DFT results

Within DFT-HSE06, a defect pair of a calcium substitutional on yttrium and hydrogen at an interstitial site in cubic Y2O3 is found to have a (+/0) CTL above the VBM of 0.39 eV, a (+/0) CTL below the CBM of 5.27 eV, a (0/2-) CTL above the VBM of 3.87 eV and a (0/2-) CTL below the CBM of 1.79 eV.
Within r²SCAN with HSE06 band edges, a sulfur substitutional on phosphorus in tetragonal ZnP4 (P4_12_12) (site 8b at 0.01 0.9 0.13) is found to have a (+/-) CTL above the VBM of 1.09 eV and a (+/-) CTL below the CBM of 0.46 eV.
A magnesium substitutional on aluminum in hexagonal Al5C3N (P6_3/mmc) (site 4f at 1/3 2/3 0.05) was studied in r²SCAN with HSE06 band edges, where its (0/-) CTL above the VBM equals 0.08 eV and its (0/-) CTL below the CBM equals 2.23 eV.
A sulfur vacancy defect in triclinic Bi3In4S10 (P-1) (site 2i at 0.37 0.52 0.9) was studied in DD-RSH-CAM (remark: further charges may be stable), where its (4+/0) CTL above the VBM equals 0.78 eV, its (4+/0) CTL below the CBM equals 0.85 eV, its (0/2-) CTL above the VBM equals 1.03 eV and its (0/2-) CTL below the CBM equals 0.61 eV.